Computed values

According to r²SCAN, C at the Σ13 (431) symmetric tilt grain boundary about [-111] in bcc Mo (area per solute atom of 1.01 nm²) (remark: only its sign was checked against measurements) has a Rice-Wang change in work of separation per solute atom, solute at its most stable site on either fracture surface (negative if embrittling) of 0.17 eV and a work of separation with solute minus that without, per area (solute at the most stable site of either fracture surface) of 0.03 J/m^2.

At the r²SCAN level, indium at the [1-10] tilt Σ11 (113) symmetric coincidence-site-lattice grain boundary in FCC Cu (area per solute atom of 0.85 nm²) (remark: only its sign was checked against measurements) shows a Rice-Wang change in work of separation per solute atom, solute at its most stable site on either fracture surface (negative if embrittling) of -0.93 eV and a work of separation with solute minus that without, per area (solute at the most stable site of either fracture surface) of -0.18 J/m^2.